Relaxed structures from a DFT study of interstitial H near the interface of amorphous Al2O3 on β-Ga2O3(-201)

They can include metastable forms and reference structures, such as a clean host or a free molecule. Learned potentials proposed many of the starting structures, and made any amorphous part.

A periodic cell (Al48Ga60HO162, charge -1), relaxed in r2SCAN:
271
Lattice="10.5862 0 0 0.3246 10.5813 0 0 0 25.3893" pbc="T T T"
Ga 5.945 8.681 0.122
Al 0.442 9.9 0.054
Ga 3.667 6.643 0.239
Ga 7.784 0.157 0.418
Ga 9.848 2.225 0.366
Ga 1.685 4.212 0.473
O 3.377 4.839 0.784
O 5.437 6.939 0.754
O 0.97 2.63 1.035
O 7.604 9.066 0.987
O 9.567 0.454 1.141
O 0.41 5.508 1.051
O 8.388 6.141 1.141
O 4.748 9.963 1.065
O 6.638 1.457 1.229
O 3.863 1.905 1.229
O 6.178 4.028 1.162
O 2.584 7.705 1.249
O 8.76 3.396 1.333
O 10.479 8.49 1.278
O 1.822 10.427 1.286
Ga 6.431 5.887 2.025
Ga 4.326 3.763 2.095
Ga 2.062 1.596 2.234
Ga 8.673 8.023 2.184
Ga 3.196 9.271 2.167
Ga 1.033 7.188 2.255
Ga 5.037 0.795 2.433
Ga 7.25 2.906 2.496
Ga 9.357 4.956 2.481
Ga 10.827 10.112 2.641
O 2.729 3.221 3.119
O 4.919 5.314 3.113
O 7.103 7.363 3.127
O 9.887 6.721 3.243
O 3.294 0.375 3.286
O 5.487 2.519 3.327
O 7.654 4.636 3.348
O 2.07 6.028 3.408
O 4.278 8.181 3.39
O 1.48 8.832 3.394
O 9.237 9.451 3.425
O 0.608 1.081 3.464
O 10.512 3.914 3.524
O 6.449 10.245 3.473
O 8.325 1.756 3.561
Ga 3.776 6.494 3.98
Ga 5.973 8.529 4.025
Ga 1.644 4.361 4.077
Ga 7.776 0.101 4.162
Ga 9.997 2.265 4.164
Ga 9.746 6.881 5.133
Ga 3.185 0.516 5.162
Ga 5.369 2.645 5.203
Ga 7.553 4.767 5.214
Ga 1.375 8.949 5.251
O 4.894 0.946 5.708
O 7.076 3.071 5.741
O 9.267 5.196 5.717
O 0.848 7.269 5.736
O 3.065 9.422 5.746
O 4.21 3.844 5.932
O 1.478 4.485 5.938
O 6.398 5.965 5.936
O 3.656 6.608 5.878
O 8.598 8.059 5.941
O 5.853 8.712 5.904
O 7.679 0.261 5.997
O 2.049 1.716 5.956
O 9.861 2.388 6.003
O 10.783 10.168 5.969
Ga 4.847 5.379 6.944
Ga 0.498 1.129 6.987
Ga 8.099 2.025 7.024
Ga 2.672 3.249 6.973
Ga 10.284 4.142 6.998
Ga 1.893 6.231 6.969
Ga 7.048 7.486 6.958
Ga 4.093 8.348 6.956
Ga 9.229 9.585 6.985
Ga 6.248 10.478 6.983
O 9.315 0.769 8.009
O 6.543 1.438 8.018
O 0.915 2.893 8
O 8.729 3.566 8.028
O 3.103 5.013 7.992
O 0.347 5.654 8.02
O 5.28 7.118 7.982
O 2.525 7.773 7.974
O 7.459 9.225 7.995
O 4.712 9.885 7.995
O 1.532 0.065 8.229
O 3.714 2.191 8.215
O 5.885 4.321 8.218
O 8.076 6.425 8.224
O 10.261 8.525 8.232
Ga 3.234 0.504 8.768
Ga 5.398 2.643 8.794
Ga 7.572 4.759 8.81
Ga 9.773 6.845 8.8
Ga 1.378 8.957 8.779
Ga 5.178 7.242 9.843
Ga 9.2 0.901 9.86
Ga 0.792 3.036 9.854
Ga 2.984 5.142 9.855
Ga 7.353 9.351 9.852
O 0.304 1.356 10.441
O 2.488 3.464 10.436
O 9.037 9.805 10.448
O 4.671 5.582 10.463
O 6.861 7.68 10.456
O 3.123 0.635 10.64
O 4.011 8.428 10.629
O 6.195 10.559 10.628
O 8.047 2.1 10.654
O 5.296 2.768 10.669
O 10.221 4.227 10.652
O 7.471 4.887 10.69
O 1.831 6.326 10.677
O 9.664 6.98 10.678
O 1.255 9.086 10.65
Ga 1.359 0.269 11.633
Ga 6.485 1.518 11.639
Ga 4.645 9.972 11.615
Ga 3.537 2.4 11.668
Ga 8.671 3.648 11.657
Ga 5.703 4.519 11.713
Ga 0.264 5.753 11.682
Ga 7.897 6.618 11.719
Ga 2.462 7.86 11.654
Ga 10.09 8.725 11.669
O 4.743 1.163 12.726
O 2 1.788 12.676
O 4.141 3.937 12.699
O 6.337 6.047 12.743
O 8.541 8.155 12.696
O 2.885 9.601 12.675
O 10.717 10.269 12.664
O 6.935 3.287 12.752
O 9.121 5.398 12.798
O 0.691 7.52 12.789
O 7.511 0.454 12.869
O 9.706 2.589 12.871
O 1.295 4.68 12.882
O 5.672 8.913 12.86
O 3.459 6.844 12.968
Ga 9.221 0.896 13.338
Ga 0.829 2.993 13.385
Ga 7.369 9.343 13.394
Ga 2.974 5.141 13.452
Ga 5.163 7.259 13.459
Al 2.807 9.721 14.43
Al 4.683 1.206 14.511
Al 6.889 3.37 14.531
Al 9.146 5.469 14.607
Al 0.572 7.622 14.582
O 6.306 1.756 15.035
O 4.458 10.154 14.968
O 8.537 3.852 15.129
O 0.193 5.961 15.135
O 2.179 8.218 15.148
O 1.308 0.221 15.168
O 9.094 0.986 15.195
O 0.75 2.901 15.231
O 5.673 4.513 15.232
O 2.889 5.04 15.274
O 8.026 6.656 15.338
O 5.34 7.362 15.322
O 7.277 9.481 15.251
O 3.543 2.301 15.361
O 10.002 8.737 15.39
Al 6.437 6.056 15.919
Al 1.882 1.706 15.991
Al 7.329 0.637 16.09
Al 4.072 3.889 16.094
Al 9.662 2.7 16.215
Al 5.579 9.04 16.151
Al 10.509 10.335 16.156
Al 1.37 5.139 16.433
Al 8.475 8.279 16.403
Al 2.37 8.275 16.934
O 5.682 0.106 17.087
O 0.126 1.34 17.136
O 7.998 2.185 17.157
O 10.487 4.157 17.187
O 8.763 10.176 17.219
O 1.534 6.76 17.348
O 6.77 8.077 17.328
O 3.963 9.032 17.262
O 2.653 4.152 17.437
O 6.926 5.241 17.411
O 2.636 1.018 17.53
O 1.052 9.398 17.453
O 5.1 3.491 17.683
O 9.328 7.19 17.698
Al 4.121 0.127 17.91
Al 6.976 3.408 18.105
Al 1.128 0.372 18.236
Al 8.209 5.958 18.359
Al 7.834 0.611 18.748
Al 3.813 4.109 18.724
Al 0.342 7.444 18.656
Al 10.227 4.117 18.911
O 8.472 4.269 19.002
Al 6.649 8.327 19.084
O 6.641 1.943 19.223
O 4.197 5.561 19.646
O 10.711 5.76 19.55
O 2.112 7.882 19.633
O 4.37 0.461 19.663
O 7.492 6.858 19.703
O 4.941 8.366 19.689
O 7.582 9.69 19.665
O 0.476 2.874 19.849
O 1.223 0.117 19.911
O 9.16 0.772 19.887
O 10.306 8.606 19.916
O 3.476 2.959 20.032
Al 3.641 7.181 20.081
Al 5.206 2.079 20.292
Al 0.077 1.201 20.801
Al 1.925 3.123 20.835
Al 9.051 9.644 20.844
Al 4.42 9.725 20.79
Al 1.251 9.044 20.858
O 5.822 3.728 20.997
Al 5.033 5.311 21.339
Al 0.32 5.874 21.293
Al 7.969 6.582 21.374
H 8.569 2.096 21.459
O 1.638 4.699 21.679
O 9.212 5.323 21.819
O 4.096 6.882 21.772
O 2.919 9.445 21.765
O 1.476 1.863 21.949
O 8.628 8.107 21.932
O 10.595 10.307 21.893
O 5.364 1.491 21.987
O 0.891 7.384 21.993
O 5.579 9.328 22.048
O 9.261 2.33 22.111
O 6.409 6.262 22.059
O 7.815 0.08 22.256
Al 6.156 0.091 22.74
Al 5.563 3.15 22.795
O 4.261 4.428 22.752
Al 5.472 7.665 22.821
Al 8.79 3.928 22.936
Al 2.63 4.784 23.189
Al 9.242 0.601 23.253
O 7.137 3.761 23.525
Al 3.096 9.432 23.564
Al 1.719 1.735 23.687
Al 0.976 7.393 23.739
Al 8.612 8.257 23.706
O 6.903 7.957 23.98
O 3.04 0.559 24.081
O 2.045 3.417 24.134
O 2.192 6.172 24.185
O 9.866 7.033 24.221
O 4.27 8.2 24.155
O 1.506 8.985 24.237
O 0.18 1.07 24.286
O 5.259 2.421 24.417
O 9.758 4.195 24.351
O 9.408 9.705 24.364
O 6.201 10.505 24.481
O 8.244 1.657 24.623
Al 4.482 0.964 25.159
Al 6.803 2.887 25.19
Al 9.598 5.663 25.311

A periodic cell (Al48Ga60HO162, charge -1), relaxed in r2SCAN:
271
Lattice="10.5862 0 0 0.3246 10.5813 0 0 0 25.3893" pbc="T T T"
Al 0.445 9.97 0.01
Ga 5.972 8.693 0.119
Ga 9.844 2.35 0.241
Ga 3.672 6.675 0.195
Ga 7.848 0.145 0.433
Ga 1.679 4.25 0.423
O 3.364 4.872 0.823
O 5.437 6.954 0.793
O 0.962 2.69 1.065
O 0.372 5.514 1.059
O 8.374 6.127 1.149
O 7.588 9.095 1.064
O 4.747 9.954 1.114
O 9.596 0.489 1.17
O 3.859 1.913 1.244
O 6.181 4.013 1.171
O 6.636 1.424 1.281
O 2.605 7.693 1.287
O 10.476 8.502 1.32
O 1.843 10.442 1.312
O 8.801 3.369 1.442
Ga 6.448 5.88 2.009
Ga 4.327 3.765 2.076
Ga 2.052 1.613 2.207
Ga 1.024 7.188 2.225
Ga 8.686 8.021 2.171
Ga 3.199 9.283 2.162
Ga 5.058 0.791 2.415
Ga 7.256 2.891 2.481
Ga 9.372 4.942 2.451
Ga 10.827 10.122 2.611
O 4.928 5.31 3.132
O 2.749 3.214 3.162
O 7.117 7.355 3.159
O 3.306 0.39 3.3
O 5.489 2.524 3.342
O 9.884 6.713 3.252
O 7.655 4.64 3.358
O 2.054 6.039 3.429
O 4.274 8.194 3.426
O 1.482 8.841 3.402
O 0.621 1.081 3.49
O 9.254 9.445 3.463
O 6.438 10.258 3.528
O 8.304 1.766 3.621
O 10.505 3.942 3.579
Ga 3.771 6.498 3.944
Ga 5.98 8.53 4.007
Ga 9.996 2.269 4.133
Ga 1.647 4.362 4.062
Ga 7.785 0.094 4.154
Ga 3.187 0.527 5.147
Ga 9.747 6.888 5.118
Ga 5.372 2.65 5.192
Ga 7.554 4.774 5.199
Ga 1.374 8.962 5.236
O 4.884 0.965 5.73
O 9.255 5.218 5.735
O 0.84 7.288 5.741
O 7.064 3.092 5.762
O 3.057 9.441 5.757
O 4.22 3.845 5.945
O 1.489 4.493 5.933
O 6.405 5.965 5.949
O 3.659 6.609 5.863
O 5.857 8.709 5.899
O 7.681 0.26 6
O 2.06 1.72 5.968
O 9.867 2.396 5.992
O 8.604 8.058 5.95
O 10.789 10.17 5.985
Ga 4.848 5.386 6.94
Ga 1.896 6.238 6.947
Ga 4.096 8.354 6.933
Ga 0.5 1.14 6.98
Ga 8.104 2.031 7.007
Ga 2.676 3.257 6.973
Ga 10.286 4.148 6.978
Ga 7.05 7.492 6.957
Ga 9.23 9.592 6.984
Ga 6.252 10.484 6.97
O 9.315 0.783 8.003
O 6.547 1.445 8.008
O 0.916 2.907 7.992
O 8.732 3.574 8.015
O 3.103 5.029 7.985
O 0.349 5.663 8.004
O 5.274 7.127 7.975
O 2.526 7.781 7.956
O 7.457 9.231 7.991
O 4.715 9.89 7.982
O 1.539 0.071 8.217
O 3.721 2.196 8.21
O 5.889 4.326 8.213
O 8.082 6.429 8.217
O 10.268 8.528 8.22
Ga 3.239 0.508 8.757
Ga 5.404 2.648 8.787
Ga 7.576 4.763 8.8
Ga 9.778 6.851 8.788
Ga 1.382 8.965 8.767
Ga 0.787 3.052 9.85
Ga 5.171 7.26 9.841
Ga 9.195 0.918 9.858
Ga 2.98 5.16 9.853
Ga 7.348 9.37 9.853
O 0.307 1.364 10.403
O 2.49 3.476 10.399
O 4.671 5.593 10.431
O 6.862 7.69 10.419
O 9.04 9.814 10.411
O 3.123 0.642 10.618
O 8.035 2.12 10.625
O 10.212 4.248 10.622
O 4.005 8.447 10.611
O 1.257 9.097 10.627
O 6.185 10.58 10.604
O 5.296 2.778 10.651
O 7.47 4.899 10.668
O 1.826 6.348 10.655
O 9.668 6.998 10.656
Ga 1.355 0.285 11.621
Ga 6.482 1.533 11.645
Ga 4.643 9.989 11.622
Ga 3.534 2.416 11.654
Ga 8.666 3.663 11.654
Ga 5.7 4.536 11.706
Ga 0.258 5.773 11.68
Ga 7.889 6.639 11.707
Ga 2.455 7.88 11.659
Ga 10.086 8.743 11.662
O 1.987 1.815 12.628
O 10.707 10.294 12.621
O 4.733 1.176 12.707
O 6.933 3.304 12.733
O 4.128 3.962 12.657
O 6.322 6.076 12.7
O 8.527 8.182 12.661
O 2.878 9.616 12.662
O 7.522 0.449 12.828
O 9.714 2.584 12.822
O 1.3 4.684 12.839
O 9.12 5.425 12.764
O 0.689 7.546 12.78
O 5.686 8.915 12.825
O 3.465 6.852 12.941
Ga 9.219 0.906 13.349
Ga 0.822 3.006 13.384
Ga 2.967 5.156 13.448
Ga 7.367 9.357 13.422
Ga 5.161 7.279 13.47
Al 2.798 9.739 14.436
Al 4.671 1.214 14.516
Al 6.896 3.385 14.538
Al 9.145 5.507 14.591
Al 0.571 7.652 14.603
O 4.456 10.155 14.93
O 6.301 1.761 14.983
O 1.299 0.254 15.133
O 8.558 3.884 15.062
O 0.197 5.981 15.1
O 9.088 0.98 15.18
O 0.741 2.914 15.206
O 5.673 4.537 15.199
O 2.174 8.245 15.16
O 3.529 2.314 15.349
O 2.888 5.051 15.252
O 8.015 6.684 15.307
O 5.338 7.38 15.314
O 7.266 9.492 15.259
O 9.989 8.762 15.396
Al 6.438 6.077 15.923
Al 1.858 1.718 16.007
Al 7.307 0.688 16.122
Al 4.072 3.901 16.101
Al 9.651 2.749 16.215
Al 5.571 9.057 16.18
Al 10.5 10.363 16.175
Al 1.381 5.169 16.442
Al 8.462 8.301 16.437
O 5.644 0.142 17.049
O 7.967 2.272 17.029
Al 2.348 8.325 16.977
O 0.111 1.387 17.116
O 10.523 4.182 17.171
O 8.722 10.207 17.236
O 1.507 6.796 17.323
O 3.959 9.057 17.254
O 2.681 4.195 17.422
O 6.921 5.253 17.391
O 6.758 8.079 17.352
O 1.041 9.475 17.446
O 2.605 1.036 17.541
O 5.109 3.501 17.652
O 9.318 7.187 17.694
Al 4.098 0.148 17.918
Al 6.987 3.394 18.085
Al 1.072 0.443 18.297
Al 8.213 5.934 18.358
Al 3.836 4.109 18.728
Al 0.334 7.421 18.679
Al 7.789 0.507 18.848
Al 10.257 4.122 18.911
O 8.509 4.238 18.904
O 6.633 1.906 19.172
Al 6.657 8.21 19.152
O 10.761 5.754 19.547
O 2.132 7.916 19.586
O 4.383 0.428 19.662
O 4.192 5.561 19.651
O 7.515 6.749 19.743
O 4.943 8.328 19.708
O 7.555 9.598 19.713
O 0.471 2.875 19.849
O 9.152 0.666 19.882
O 3.465 2.891 19.946
O 10.324 8.572 19.919
O 1.169 0.177 19.962
Al 3.625 7.17 20.1
Al 5.203 2.05 20.286
Al 1.949 3.07 20.804
Al 4.43 9.7 20.793
Al 10.508 1.277 20.91
Al 1.249 9.105 20.865
Al 9.055 9.528 20.885
O 5.688 3.691 20.973
Al 0.505 5.913 21.285
H 7.848 4.451 21.358
Al 5.033 5.313 21.368
Al 8.049 6.242 21.431
O 1.809 4.697 21.606
O 4.071 6.873 21.793
O 2.933 9.461 21.763
O 8.629 7.946 21.9
O 10.594 10.232 21.924
O 5.404 1.46 21.988
O 1.564 1.842 21.951
O 1.034 7.439 21.99
O 9.63 5.414 22.084
O 6.393 6.271 22.088
O 5.547 9.311 22.086
O 9.468 2.208 22.222
O 8.136 10.495 22.325
Al 8.803 3.825 22.713
Al 6.155 0.055 22.761
Al 5.593 3.137 22.782
O 4.332 4.46 22.849
Al 5.497 7.645 22.823
Al 9.235 0.656 23.203
Al 2.675 4.775 23.171
O 7.152 3.693 23.553
Al 8.623 8.284 23.629
Al 3.096 9.413 23.551
Al 1.721 1.732 23.67
Al 0.967 7.394 23.732
O 6.92 7.974 24.008
O 3.027 0.535 24.108
O 2.047 3.423 24.133
O 2.171 6.137 24.215
O 4.257 8.155 24.188
O 0.218 1.046 24.346
O 9.873 7.071 24.275
O 1.526 8.969 24.279
O 5.23 2.401 24.424
O 9.671 4.077 24.42
O 9.407 9.723 24.4
O 6.162 10.486 24.509
O 8.216 1.638 24.676
Al 4.46 0.961 25.148
Al 6.79 2.866 25.143
Al 9.56 5.635 25.253

A periodic cell (Al48Ga60HO162, charge -1), relaxed in r2SCAN:
271
Lattice="10.5862 0 0 0.3246 10.5813 0 0 0 25.3893" pbc="T T T"
Al 0.478 9.935 0.019
Ga 5.979 8.67 0.128
Ga 3.682 6.652 0.214
Ga 9.892 2.25 0.336
Ga 7.838 0.129 0.415
Ga 1.688 4.233 0.437
O 3.372 4.854 0.849
O 5.451 6.932 0.801
O 0.98 2.677 1.109
O 0.395 5.51 1.091
O 7.611 9.069 1.054
O 4.775 9.949 1.121
O 9.609 0.458 1.177
O 6.196 4.018 1.213
O 8.392 6.123 1.168
O 6.677 1.423 1.301
O 3.88 1.9 1.263
O 2.62 7.682 1.298
O 10.497 8.482 1.316
O 1.861 10.422 1.318
O 8.782 3.372 1.387
Ga 6.451 5.872 2.035
Ga 4.34 3.756 2.1
Ga 2.085 1.594 2.232
Ga 1.044 7.176 2.246
Ga 8.699 8.01 2.187
Ga 3.221 9.268 2.172
Ga 5.077 0.782 2.436
Ga 7.271 2.886 2.521
Ga 9.383 4.935 2.471
Ga 10.851 10.1 2.623
O 2.769 3.198 3.185
O 4.939 5.301 3.158
O 7.127 7.345 3.167
O 3.321 0.372 3.31
O 9.895 6.707 3.265
O 5.506 2.51 3.358
O 7.68 4.625 3.374
O 2.07 6.025 3.438
O 4.292 8.18 3.427
O 1.495 8.824 3.413
O 0.64 1.062 3.495
O 9.27 9.434 3.461
O 6.462 10.242 3.524
O 8.341 1.751 3.612
O 10.52 3.917 3.567
Ga 3.781 6.491 3.966
Ga 5.993 8.521 4.022
Ga 1.658 4.35 4.073
Ga 7.805 0.085 4.16
Ga 10.025 2.25 4.157
Ga 9.75 6.884 5.132
Ga 3.187 0.521 5.162
Ga 5.372 2.645 5.212
Ga 7.561 4.769 5.22
Ga 1.376 8.956 5.251
O 4.889 0.954 5.725
O 9.267 5.208 5.732
O 0.846 7.279 5.743
O 7.074 3.079 5.753
O 3.063 9.43 5.756
O 4.218 3.844 5.946
O 1.489 4.487 5.936
O 6.405 5.963 5.947
O 3.662 6.606 5.871
O 8.602 8.057 5.947
O 5.86 8.705 5.903
O 7.685 0.256 5.998
O 2.056 1.718 5.966
O 9.872 2.39 6
O 10.787 10.169 5.981
Ga 4.096 8.349 6.944
Ga 0.499 1.135 6.994
Ga 8.105 2.025 7.014
Ga 2.674 3.254 6.982
Ga 10.289 4.144 6.989
Ga 4.849 5.383 6.951
Ga 1.896 6.234 6.957
Ga 7.05 7.489 6.966
Ga 9.229 9.589 6.992
Ga 6.253 10.478 6.975
O 9.313 0.777 8.003
O 6.543 1.443 8
O 0.914 2.902 7.994
O 8.728 3.573 8.009
O 3.101 5.025 7.986
O 0.348 5.66 8.006
O 5.274 7.123 7.976
O 2.524 7.778 7.959
O 7.457 9.229 7.99
O 4.714 9.887 7.979
O 1.543 0.059 8.208
O 3.725 2.186 8.199
O 5.894 4.316 8.202
O 8.087 6.419 8.207
O 10.271 8.519 8.211
Ga 3.238 0.503 8.76
Ga 5.403 2.643 8.791
Ga 7.574 4.76 8.806
Ga 9.776 6.848 8.796
Ga 1.38 8.96 8.775
Ga 5.161 7.261 9.847
Ga 9.181 0.918 9.864
Ga 0.772 3.053 9.857
Ga 2.966 5.161 9.857
Ga 7.338 9.372 9.856
O 0.298 1.359 10.387
O 2.48 3.472 10.381
O 4.663 5.59 10.418
O 6.857 7.688 10.405
O 9.035 9.809 10.399
O 5.845 0.004 10.585
O 3.108 0.641 10.613
O 8.015 2.127 10.604
O 5.283 2.779 10.644
O 10.189 4.254 10.605
O 1.809 6.352 10.649
O 3.989 8.45 10.602
O 1.243 9.099 10.628
O 7.458 4.904 10.664
O 9.656 7.002 10.655
Ga 1.337 0.287 11.623
Ga 6.468 1.536 11.64
Ga 3.516 2.414 11.649
Ga 4.63 9.995 11.617
Ga 8.646 3.666 11.65
Ga 5.685 4.54 11.708
Ga 0.235 5.776 11.678
Ga 7.876 6.644 11.711
Ga 2.437 7.884 11.659
Ga 10.071 8.747 11.671
O 1.96 1.821 12.605
O 4.102 3.968 12.63
O 10.687 10.302 12.614
O 4.719 1.173 12.689
O 6.92 3.306 12.719
O 6.301 6.093 12.677
O 8.509 8.191 12.651
O 2.863 9.616 12.659
O 7.513 0.446 12.805
O 9.693 2.581 12.801
O 1.274 4.676 12.813
O 9.105 5.425 12.764
O 0.676 7.55 12.784
O 5.676 8.921 12.807
O 3.447 6.852 12.929
Ga 9.199 0.911 13.357
Ga 0.797 3.005 13.379
Ga 2.936 5.156 13.422
Ga 7.352 9.364 13.423
Ga 5.139 7.291 13.459
Al 2.785 9.728 14.435
Al 4.65 1.214 14.501
Al 6.872 3.394 14.531
Al 9.143 5.508 14.6
Al 0.562 7.647 14.616
O 4.443 10.153 14.92
O 6.285 1.763 14.956
O 1.266 0.225 15.122
O 8.538 3.886 15.071
O 5.639 4.58 15.084
O 0.19 5.984 15.114
O 9.057 0.985 15.182
O 3.439 2.301 15.235
O 0.685 2.875 15.186
O 2.828 5.022 15.214
O 2.173 8.233 15.168
O 8.003 6.708 15.269
O 5.321 7.404 15.298
O 7.255 9.507 15.252
O 9.978 8.762 15.396
Al 6.417 6.071 15.838
Al 1.825 1.697 15.962
Al 4.025 3.868 16.021
Al 7.282 0.71 16.128
Al 9.625 2.744 16.225
Al 5.553 9.079 16.18
Al 10.468 10.36 16.184
Al 8.444 8.305 16.426
Al 1.436 5.189 16.497
O 5.638 0.157 17.038
Al 2.348 8.347 16.987
O 0.088 1.379 17.114
O 7.95 2.26 17.076
O 10.582 4.168 17.177
O 8.722 10.207 17.232
O 5.08 3.241 17.325
O 6.901 5.267 17.299
O 1.497 6.826 17.35
O 6.744 8.12 17.342
O 3.951 9.098 17.27
O 2.594 1.071 17.516
O 2.833 4.324 17.459
O 1.035 9.484 17.453
O 9.292 7.184 17.695
Al 4.107 0.219 17.928
Al 6.841 3.401 18.106
Al 1.079 0.457 18.275
Al 8.157 5.924 18.317
Al 4.165 4.112 18.666
Al 0.309 7.416 18.688
Al 7.812 0.546 18.826
Al 10.247 4.126 18.9
O 8.505 4.273 18.913
Al 6.631 8.273 19.119
O 6.636 1.863 19.212
H 5.845 4.189 19.177
O 10.737 5.756 19.561
O 2.132 7.929 19.641
O 4.378 0.446 19.683
O 7.482 6.797 19.704
O 4.939 8.327 19.744
O 7.573 9.624 19.711
O 0.51 2.888 19.839
O 4.151 5.556 19.757
O 1.189 0.191 19.945
O 9.171 0.693 19.894
O 10.318 8.594 19.92
O 3.614 2.959 19.973
Al 3.616 7.166 20.166
Al 5.285 2.11 20.364
Al 2.034 3.083 20.748
Al 1.258 9.123 20.827
Al 4.43 9.716 20.799
Al 10.561 1.304 20.894
Al 9.075 9.606 20.86
O 5.894 3.683 21.214
Al 0.353 5.799 21.304
Al 5.05 5.269 21.392
Al 8 6.483 21.37
O 1.7 4.648 21.664
O 9.255 5.227 21.845
O 2.925 9.438 21.779
O 1.624 1.857 21.924
O 4.094 6.866 21.866
O 8.661 8.021 21.916
O 10.627 10.252 21.92
O 0.914 7.302 22.011
O 5.378 1.454 22.062
O 6.431 6.25 22.082
O 5.547 9.31 22.11
O 9.513 2.216 22.251
O 8.158 10.536 22.33
Al 6.173 0.053 22.769
Al 5.496 7.633 22.834
Al 5.617 3.135 22.89
Al 8.895 3.739 22.919
O 4.304 4.435 22.874
Al 9.282 0.639 23.207
Al 2.646 4.755 23.179
Al 1.761 1.717 23.648
O 7.229 3.723 23.614
Al 3.122 9.404 23.561
Al 0.983 7.363 23.736
Al 8.638 8.282 23.661
O 6.934 7.956 24.007
O 3.071 0.526 24.114
O 2.063 3.395 24.163
O 2.179 6.117 24.246
O 9.871 7.034 24.249
O 4.284 8.161 24.224
O 1.543 8.94 24.27
O 0.265 1.021 24.354
O 9.797 4.135 24.424
O 9.434 9.712 24.404
O 5.305 2.411 24.506
O 6.226 10.486 24.534
O 8.28 1.643 24.688
Al 4.5 0.953 25.171
Al 6.872 2.877 25.224
Al 9.589 5.65 25.299
